- Cd2BiSbO6 in R3, no. 146: G0W0+BSE binding energy of the lowest direct exciton 0.508 eV, energy of the lowest bright exciton 3.053 eV, refractive index at 589 nm with excitons 2.482
- aluminate sodalite Cd4Al6O12Te, Pb at the Al position, 1 out of 12: HSE06 (remark: doubtful: it includes the strain energy of another functional's geometry) substitution energy 7.6 eV
- Sc2SnN in P63/mmc, (11-20) surface, 8.2 Å film: r²SCAN+SOC density of states within about 0.2 eV of the Fermi level 0.560 states/eV per atom
- In2Ga2Se5Te in Cm, no. 8, freestanding sheet, 2 monolayers: PBEsol+D3 (remark: doubtful) work function 5.6 eV
- InGaAs2 in Pmm2: r²SCAN lattice constant a 4.156 Å, lattice constant b 12.55 Å, lattice constant c 5.866 Å
- TaVAl6 in P4/mmm, no. 123, Ti at the Ta position, 1 out of 4: MS1 (remark: doubtful: it includes the strain energy of another functional's geometry) substitution energy -0.3 eV
- IrRhGe4 (110) surface in I41/amd, no. 141, 6.2 Å thick: rVV10 work function 4.7 eV
- Ag3Zn3Al2 (010) surface in C2/m, no. 12, 11.4 Å thick: PBEsol work function 4.5 eV
- K2CuNiF6 in I4/mmm, Ba substituting for K, 1 in 6: SCAN+rVV10 (remark: doubtful: it includes the strain energy of another functional's geometry) substitution energy -3.3 eV
- BaZn2Sb2 (010) surface in Pnma, no. 62, 6.7 Å thick: PET-OMAD-S (machine-learned potential) surface energy 0.5 J/m²
- LaPt2Ge in Pnma, no. 62: r²SCAN formation energy -1.1 eV per atom
- Hf2ZrNi (110) surface in P4/mmm, no. 123, 4.5 Å thick: HSE06 (remark: doubtful: it includes the strain energy of another functional's geometry) surface energy 1.6 J/m²